DFT results

PET-MAD-S 1.6 (machine-learned potential) predicts that orthorhombic MgYHgIn (Imm2, No. 44) has an average volume per atom of 24 Å3/atom. HSEsol predicts that a slab model of the (100) surface of NiAu2In (approximately 8 Å in thickness, {110}-oriented with respect to the parent tetragonal axes) has a WF of 4.7 eV.